crystal	method	closest C(ads)–Rh(surf) contact [Å]	closest O(ads)–Rh(surf) contact [Å]	longest C–C bond in the adsorbed species [Å]	d_C–O of the adsorbed species [Å]
CH2C(O)CHCCHCH adsorbed on Rh(111)	rev-vdW-DF2	1.99	2.04	1.47	1.31